Simulation summary

Q: What does transition-state theory on ωB97M-V//r²SCAN+rVV10 with a CCSD(T) cluster correction give for the etch step (*O)2Si(OH)2 + HF(g) + H2O(g) → (*O)SiF(OH)2 + *OH + H2O(g) (HF breaking the Si-O back bond, with H2O as the proton's relay) on amorphous SiO2 with 4.1 OH per nm² (at a site where one Si atom starts bonded to O at 1.60, O at 1.63, O at 1.64, O at 1.64 Å, 1.45 nm² cell) (remark: r2SCAN+rVV10 missed its lab check on barriers; one patch of a glass that a learned potential made; one site of one small amorphous model; the surface is metastable, as it has a lower form)?
A: The log10 of the rate coefficient in s⁻¹ for crossing the activation barrier from the adsorbed state, 25 °C is -4.7, the log10 of the rate coefficient in s⁻¹ for crossing the activation barrier from the adsorbed state, 250 °C is 2.2 and the log10 of the rate coefficient in s⁻¹ for crossing the activation barrier from the adsorbed state, 600 °C is 5.8.

Q: What does optB86b-vdW on r²SCAN geometries give for Os diffusion via vacancies in WSi2 (tungsten disilicide) (I4/mmm) (on W's site, paired with a vacancy of W, rich limits set by the pure elements or spontaneous vacancies, ignoring other compounds) (remark: the same calculation in r2SCAN missed its lab check; may not be converged with the cell's size; an upper bound; diffusion in real samples may be far faster)?
A: The W-rich activation energy for diffusion via equilibrium vacancies is 9.17 eV and the Si-rich activation energy for diffusion via equilibrium vacancies is 8.24 eV.

Q: What does r²SCAN+rVV10 give for a surface Hf atom (bonded to 6 O, and to Cl of the adsorbate; 1.3 Å below the adsorbate-free surface's top heavy atom; one of 3 alike) beside the adsorbed product of the step SiCl4 → SiCl3* + Cl* on HfO2(-111) (monoclinic, clean surface) (coverage 0.76 per nm²) (remark: the product may have lower forms)?
A: The distance from Hf to its nearest bonded O neighbour is 2.05 angstrom, the maximum bond distance r_max(Hf–O) is 2.19 angstrom and the surface–adsorbate Hf–Cl bond length is 2.55 angstrom.

Q: What does r²SCAN+rVV10 give for an unsupported (101) thin film of I41/amd anatase TiO2 with a thickness of 4 metal-atom layers (2×1 cell, with 1 × (O replaced by 2 Cl) on each face per 39 Å² cell) (remark: not checked against measurements)?
A: The ECN of cation layer 1 from each surface, averaged over the two sides is 5.2 and the ECN of cation layer 2 from each surface, averaged over the two sides is 5.8.

Task: estimate the DFT-r2SCAN result for a Ga atom (bonded to 4 O; to 5 O without the defect; 2.70 Å from the defect) at an O vacancy holding two H (charge +2; as one H on metal and a hydroxyl; the missing O was bonded to 2 In and 1 Ga; nearest metals Ga at 1.9 Å, In at 2.3 Å, In at 2.4 Å, In at 3.4 Å and Ga at 3.5 Å) in amorphous In-Ga oxide (In:Ga = 1:2) (remark: not checked against measurements; a learned potential made the glass; includes a lasting rearrangement of the glass; without the cell's charged background, about 0.2 eV higher per unit of positive charge; with the core hole its sign may differ).
Answer: initial-state contribution to the Ga 1s binding energy shift from the average over Ga atoms in the defect-free film 0.21 eV and defect-induced initial-state shift in the Ga 1s binding energy of the same atom 0.11 eV

Task: estimate the r²SCAN with semicore states result for an O atom (bonded to 3 Ga at 1.86 to 1.98 Å) in amorphous Ga2O3 (a-Ga2O3) (defect-free, quenched sample 6) (remark: such values missed their lab check; a learned potential made the glass).
Answer: ¹⁷O quadrupolar coupling constant C_Q 5.85 MHz

Q: What does RPBE on r²SCAN geometries give for amorphous Ru70Ta30 with one added Be atom (relaxed from the largest voids, mean over sites) (remark: not checked against measurements; a learned potential made the glass)?
A: The dissolution energy relative to bulk Be is -0.52 eV.

Task: estimate the LC-ωPBE-D3(BJ)/SMD//B3LYP-D4 result for the aqueous cleavage of the Si-O bond of SiF3-OSi(NH2)3 (a cluster model of silicon oxynitride) by water (helped by H3PO4) (3 further explicit waters, etchant at 1 mol/L, associative path) (remark: this method missed its lab check; another of the molecules may react from a side branch more easily).
Answer: Gibbs free energy of activation ΔG‡ at 25 °C for the greatest climb from the reactants or any previously reached minimum (whether or not on the path) 39.5 kJ mol⁻¹ and base-10 logarithm of the per-bond Eyring rate in s⁻¹ at 25 °C and an etchant concentration of 1 mol L⁻¹ 5.9

Q: What does rev-vdW-DF2 give for CH3* on Rh(100) (remark: this method missed its lab check)?
A: The E_ads (negative if bound) is -2.21 eV and the formation energy w.r.t. CH4(g) + H2(g) is 0.25 eV.

Task: estimate the LAK + Landauer transport result for (111)-twinned MnP-type NiSi with Ni replaced by Al at the twin boundary (0.88 solute atoms per nm²) (remark: the same calculation in r2SCAN missed its lab check on pure metals' clean boundaries; may not be converged).
Answer: increase in resistance-area product over the clean boundary -0.080 fΩ m², RA 1.55 fΩ m², average electron reflection coefficient 48.5 % and specific Landauer conductance (per unit area) 0.3128 ×10¹⁵ S/m²

Task: estimate the r²SCAN + T-matrix result for interstitial Mo in wurtzite AlN (P63mc) (neutral) (remark: not checked against measurements).
Answer: lowest phonon resonance frequency (sharp or broad resonance) in the scattering phase shifts 6.7 THz

Task: estimate the r²SCAN+rVV10 result for the reaction In-O + H2 → In-H + H-O of one molecule with one In-O bond in amorphous In2O3 (at one 2.05 Å bond picked for a low product, with the attacked In bonded to 5 O, and the leaving O to 3 In at angles of 100° and 141° to the bond) (remark: a learned potential made the glass; other bonds change too; reducing the cations instead may be far more favourable; the attacked bond doesn't fully break).
Answer: ZPE correction to the reaction energy (from the gas-phase molecule and pristine glass) 0.19 eV

Q: What does ωB97M-V/SMD//B3LYP-D4 give for TS1 (Si(OSiH3)2(OCH3)-OSiH3 + H3PO4, Si–O cleavage, SiO2 cluster model, aq.) (3 further explicit waters, etchant at 1 mol/L, associative path; at this point: Si-O forms)?
A: The WBI of the Si–O bond to the leaving group is 0.69, the q_IAO(central Si) is 1.88 e, the IAO charge on the leaving O is -0.99 e and the Si-O WBO (bond being formed) is 0.25.

Q: What does r²SCAN+rVV10 give for a lone lead adatom on monolayer MoTe2 (remark: this method missed its lab check on barriers)?
A: The hopping diffusion barrier E_hop along the lowest-barrier direction is 0.124 eV.

Q: What does ωB97M-V/C-PCM//B3LYP-D4 give for the aqueous cleavage of the Hf-O bond of HfF3-OSi(OH)3 (a cluster model of a silicate of Hf) by HCl (3 further explicit waters, etchant at 1 mol/L, its parts already together, a path on which the metal first binds the new group) (remark: this method missed its lab check; the change with temperature is unreliable; the metal has fewer neighbors than in many solids, so may react far more easily than its film; the metal may hold too few waters; ωB97M-V's barriers on metals are below measured ones; forms with a further bridge, which can be much lower, were left out)?
A: The log10 of the Eyring rate constant per bond (s⁻¹) at 80 °C and 1 M preassociated etchant is 6.3.

Task: estimate the PW6B95-D3(BJ)//ωB97X-D3(BJ) result for the gas-phase protolysis Ru(acac)2(CO)2 + H2O2 → Ru(acac)(OOH)(CO)2 + Hacac (Hacac: acetylacetone (enol), acac: acetylacetonate) (remark: the same calculation in ωB97M-V missed its lab check on transition metals' reaction enthalpies).
Answer: ΔH_r(T = 298 K) 82.2 kJ mol⁻¹

Task: estimate the rev-vdW-DF2//r²SCAN+rVV10 result for the ligand transfer F* + Al(C2H5)3 → C2H5* + AlF(C2H5)2, which hands C2H5 to a top Al atom (originally bonded to 5 F) on α-AlF3(01-12) at its fivefold site (1.92 nm² cell) (remark: not checked against measurements; the product has a lower form).
Answer: energy change from the most tightly bound state found to the separated products 3.06 eV

Task: estimate the DFT-r2SCAN result for Na on the Al site in Ga7AlAs8 (F-43m) (an ordered alloy) (remark: the spin is unsure).
Answer: number of singly occupied orbitals in the 0 charge state 2, number of singly occupied orbitals in the -1 charge state 1, number of singly occupied orbitals in the -2 charge state 0.0, μ_Na in the PAW sphere at defect charge state q = 0 0.02 μB and μ_Na in the PAW sphere at defect charge state q = -1 0.01 μB

Q: What does DFT-r2SCAN give for diffusion of the Ni self-interstitial along the coincidence interface of Si-terminated NiSi2(111) with O-terminated α-quartz SiO2(0001) (matched at 7:4 surface cells, rotated by 19.1°, SiO2 strained by 2.4% and 2.4%) (remark: this method missed its lab check; an idealized interface)?
A: The energy change on moving the defect from bulk NiSi2 to the boundary (negative if energetically favourable) is -1.65 eV.

Task: estimate the optB88-vdW on rev-vdW-DF2 geometries result for an ordered monolayer of the sulfonic acid C6H6O3S (R-SO3H → RSO3* + H*, R = phenyl, H* on a surface anion) on bare tetragonal SrTiO3(001), SrO-ended (4.95 molecules per nm², 3 per cell) (remark: not checked against measurements; includes a rearrangement of the surface).
Answer: grafting energy per molecule from the vapour onto the ungrafted surface (favourable when negative) -2.99 eV

Task: estimate the r²SCAN+rVV10 result for the wurtzite polymorph of GaN with As substituting for 4.17 of every 100 anions (stress-free, Ga48N46As2 cell) (remark: not checked against measurements).
Answer: thickness-extensional coupling factor squared, k_t² 1.6 %

Q: What does HSE06 on r²SCAN geometries give for an O atom (bonded to 3 In and 1 Zn; 3.03 Å from the defect) at interstitial H (charge +1; as a hydroxyl; nearest metals In at 2.7 Å, In at 2.8 Å, Zn at 2.8 Å, In at 2.9 Å and In at 3.1 Å) in amorphous In-Zn-O with In:Zn = 2:1 (remark: such values missed their lab check; a learned potential made the glass; the sign means little, as η is near 1)?
A: The ¹⁷O quadrupolar coupling constant C_Q is -2.76 MHz.

Task: estimate the DFT-HSE06 result for a Si dangling bond (backed by three O) near the interface of SiO2 on the polar faces of 4H-SiC (4.6 Å into the amorphous SiO2 from interface 1, the Si face, (0001), of 4H-SiC against SiO2, total charge 0, reaction: Si-H + H2S → Si-SH + H2) (remark: one path at one site in one model; an end point may not be fully relaxed; not checked against measurements).
Answer: forward activation energy 2.00 eV

Q: What does LC-ωPBE-D3(BJ)/SMD//B3LYP-D4 give for the process H2O2 + Ge(GeH3)(OGeH3)3 → H2O + Ge(OGeH3)4 in the aqueous phase (undissociated molecules at 1 mol/L in pure water, no explicit solvent) (remark: checked against only a few measurements)?
A: The ΔG_rxn at 25 °C is -368.2 kJ mol⁻¹.

Q: What does r²SCAN+rVV10//rev-vdW-DF2 give for the reaction AlH3(N(CH3)3)* → AlH2(N(CH3)3)* + H* on Al/Ir-terminated IrAl(110) precovered with 3.9 Al per nm² (1.02 nm² cell) (remark: the same calculation in rev-vdW-DF2 missed its lab check on clean surfaces' barriers; the barrier may be far too high, as the path may not begin at the reactant's lowest pose; the saddle has no imaginary mode on a rigid slab; an earlier saddle may be higher)?
A: The transition-state energy referenced to the vapor-phase reactant is -2.02 eV and the transition-state destabilization relative to the clean surface, both energies referenced to the gas (positive = less stable) is 2.04 eV.

Q: What does r²SCAN ΔSCF give for the nearest metal to an H on metal at interstitial H (charge -1) in amorphous InGaZnO4 quenched at 3 K/ps (remark: not checked against measurements; a learned potential made the glass; without the cell's charged background, about 0.2 eV higher per unit of positive charge; most sites include a lasting rearrangement of the glass; most sites probably have a lower form)?
A: The In 3d ⟨ΔE_b⟩ over 8 In sites (zero at the mean In binding energy of the film without defects) is -0.12 eV, the In 3d CLS (min. of 8 In sites, site BE minus average In BE in the defect-free film) is -0.35 eV, the maximum ΔE_B(In 3d) over 8 In-occupied sites, referenced to the mean for In in the defect-free film is 0.55 eV, the In 3d XPS binding energy shift from the indium average of the defect-free film, mean of the 3 sites coordinated to 4 O and 1 H is -0.21 eV and the In 3d XPS binding energy shift from the indium average of the defect-free film, mean of the 4 sites coordinated to 5 O and 1 H is -0.22 eV.

Q: What does TASK give for interstitial H near the interface of amorphous HfO2 on monolayer WS2 (4.3 Å into the amorphous HfO2 from interface 1, bonded to 1 Hf + 1 O at charge +1, bonded to 2 Hf at charge -1) (remark: one site in one model; shallow levels aren't counted)?
A: The most stable charge state from VBM to CBM of ML WS2 is 1 e.

Task: estimate the HSE06//r²SCAN+rVV10 result for the reaction HF(g) → F(surface) + 1/2 H2(g) on clean GaN(10-10) surface after uptake of 6.1 F atoms/nm² (0.99 nm² cell) (remark: not checked against measurements; a rebuilt layer, which a real surface needn't reach).
Answer: average ΔE of reaction over the coverage range from zero to the present coverage -0.35 eV

Q: What does RPBE//rev-vdW-DF2 give for the reaction SiHCl3* → SiHCl2* + Cl* on Si-terminated MnP-type RhSi(011) (axes b < a < c) precovered with 12.6 Si per nm² (1.58 nm² cell) (remark: the surface itself rearranges; the search may have missed a lower arrangement of the layer; the saddle is mainly another motion than the bond's breaking)?
A: The reverse E_a relative to isolated adsorbed products is 1.50 eV.

Task: estimate the ωB97M-V//r²SCAN+rVV10 result for the reaction Cu(NH3)* + NH3(g) → Cu(NH3)2* at a top Cu atom (originally bonded to 3 Cl) on CuCl(110) surface (1.60 nm² cell) (remark: not checked against measurements; a state is an ion pair, not a neutral adsorbed molecule; the whole slab distorted, so it may not be the real surface).
Answer: ligand uptake energy (negative = exothermic) -0.96 eV

Q: What does DFT-r2SCAN give for an interstitial Ta atom in luzonite Ga3AlAs4 (an ordered alloy)?
A: The shortest Ta–Ga separation, defect charge +2 is 2.65 angstrom, the shortest Ta–Ga separation, defect charge +1 is 2.58 angstrom, the shortest Ta–Ga separation, defect charge 0 is 2.57 angstrom and the shortest Ta–Ga separation, defect charge -1 is 2.54 angstrom.

Q: What does DFT-HSE06 give for Pb on the Ga site in GaAl3P4 (P-43m) (an ordered alloy)?
A: The shortest Pb–P separation, defect charge +1 is 2.55 angstrom, the Δr(Pb) from the lattice site, q = +1 is 0.00 angstrom, the shortest Pb–P separation, defect charge -1 is 2.73 angstrom and the Δr(Pb) from the lattice site, q = -1 is 0.03 angstrom.